Calculated properties

ordered TiSi0.875Ge0.125 (#10) by PET-OMAD-S (machine-learned potential) (remark: doubtful) → enthalpy of formation -0.61 eV per atom